Calculated properties

Q: What does r²SCAN+rVV10 give for a 3-atom Rh cluster on bare cubic TaN(100), distorted (lowest form found, unreacted with the surface) (remark: this method missed its lab check; the slab's magnetism may be an artefact; a soft, vacancy-free slab, unlike the real crystal)?
A: The energy per atom to break the cluster up completely into isolated adatoms on the surface is 0.18 eV, the single-atom removal energy, referenced to an isolated adatom on the surface is 0.23 eV, the formation energy per atom relative to the bulk metal is 1.13 eV and the per-atom atomisation energy of the adsorbed cluster into gas-phase atoms, leaving the clean slab is 4.66 eV.

Task: estimate the r²SCAN+rVV10 result for the Ag cluster of 3 atoms on the hydroxylated α-Al2O3(0001) surface, with 15.3 bridging OH per nm² (best structure from the search, no reaction with the substrate) (remark: this method missed its lab check).
Answer: energy per atom to break the cluster up completely into isolated adatoms on the surface 0.80 eV, single-atom removal energy, referenced to an isolated adatom on the surface 0.82 eV, formation energy per atom relative to the bulk metal 1.73 eV and per-atom atomisation energy of the adsorbed cluster into gas-phase atoms, leaving the clean slab 1.45 eV

Q: What does DFT (PBEsol) give for a 4-atom indium nucleus on clean TiN(111) (Ti-terminated) (best structure from the search, no reaction with the substrate) (remark: the same calculation in r2SCAN+rVV10 missed its lab check; includes a change of the slab's own moment; a larger cell may hold a lower, longer shape; the slab's magnetism may be an artefact)?
A: The energy per atom to break the cluster up completely into isolated adatoms on the surface is 0.31 eV, the single-atom removal energy, referenced to an isolated adatom on the surface is 0.43 eV, the per-atom atomisation energy of the adsorbed cluster into gas-phase atoms, leaving the clean slab is 3.58 eV and the energy to split into supported clusters of 2 and 2 atoms is 0.64 eV.

Q: What does DFT (PBEsol) give for a 5-atom Cu cluster on Si(110), with one H on each top Si atom (lowest form found, unreacted with the surface) (remark: the same calculation in r2SCAN+rVV10 missed its lab check; a larger cell may hold a lower, longer shape; rests on an intact structure that is metastable against reacting with the surface)?
A: The energy per atom to break the cluster up completely into isolated adatoms on the surface is 0.34 eV, the single-atom removal energy, referenced to an isolated adatom on the surface is -0.15 eV, the formation energy per atom relative to the bulk metal is 1.60 eV and the per-atom atomisation energy of the adsorbed cluster into gas-phase atoms, leaving the clean slab is 2.47 eV.

Q: What does r²SCAN+rVV10 give for a cluster of 4 Ir atoms on α-cristobalite SiO2(101) with 4.9 surface F per nm² (best structure from the search, no reaction with the substrate) (remark: this method missed its lab check; an atom lies within the surface; rests on an intact structure that is metastable against reacting with the surface)?
A: The energy per atom to break the cluster up completely into isolated adatoms on the surface is 2.75 eV and the single-atom removal energy, referenced to an isolated adatom on the surface is 4.15 eV.

Q: What does DFT (PBEsol) give for platinum cluster (n = 2) on a bare ZrN(100) substrate (best structure from the search, no reaction with the substrate) (remark: the same calculation in r2SCAN+rVV10 missed its lab check)?
A: The energy per atom to break the cluster up completely into isolated adatoms on the surface is 0.15 eV, the single-atom removal energy, referenced to an isolated adatom on the surface is 0.30 eV and the formation energy per atom relative to the bulk metal is 1.07 eV.

Task: estimate the r²SCAN+rVV10 result for rhodium cluster (n = 2) on a monolayer MoS2 support (best structure from the search, no reaction with the substrate) (remark: this method missed its lab check).
Answer: energy per atom to break the cluster up completely into isolated adatoms on the surface 0.33 eV, single-atom removal energy, referenced to an isolated adatom on the surface 0.67 eV, formation energy per atom relative to the bulk metal 2.48 eV and per-atom atomisation energy of the adsorbed cluster into gas-phase atoms, leaving the clean slab 3.31 eV

Q: What does RPBE give for adsorbed Au cluster of size n = 5 on Ru(0001) (best structure from the search, no reaction with the substrate) (remark: the same calculation in r2SCAN+rVV10 missed its lab check; a larger cell may hold a lower, longer shape)?
A: The energy per atom to break the cluster up completely into isolated adatoms on the surface is 0.00 eV, the single-atom removal energy, referenced to an isolated adatom on the surface is -0.02 eV, the formation energy per atom relative to the bulk metal is -0.29 eV, the per-atom atomisation energy of the adsorbed cluster into gas-phase atoms, leaving the clean slab is 2.75 eV and the energy to split into supported clusters of 3 and 2 atoms is -0.06 eV.

Q: What does r²SCAN+rVV10 give for adsorbed Rh cluster of size n = 5 on Cu(111) (best structure from the search, no reaction with the substrate) (remark: this method missed its lab check; the program warned about an electronic state)?
A: The energy per atom to break the cluster up completely into isolated adatoms on the surface is 1.03 eV, the single-atom removal energy, referenced to an isolated adatom on the surface is 1.15 eV, the formation energy per atom relative to the bulk metal is 1.29 eV, the per-atom atomisation energy of the adsorbed cluster into gas-phase atoms, leaving the clean slab is 4.50 eV and the energy to split into supported clusters of 3 and 2 atoms is 1.63 eV.